Q: What does HISS give for oxygen interstitial near the heterointerface of an amorphous ZrO₂ film on amorphous Al₂O₃ (in Al₂O₃ (amorphous), d = 1.5 Å from interface 1, bonded neighbours 1 Al + 3 Zr and 3 Al + 1 Zr in charge states +2 and -2, respectively) (remark: one site in one model; a metastable level in HSE06; the defect moves or rebonds away from this site; its depth differs with its charge; the same calculation in HSE06 missed its lab check)?
A: The E(+2/+1) − EV, with EV of amorphous ZrO₂ is 1.99 eV and the E(+1/0) − EV, with EV of amorphous ZrO₂ is 1.09 eV.